Ir₃MgLa₂Sb₄ (P4̄m2) by r2SCAN -> shortest Ir–Sb bond length 2.62 Å, shortest Mg–Sb bond length 2.76 Å, shortest La–Sb bond length 3.46 Å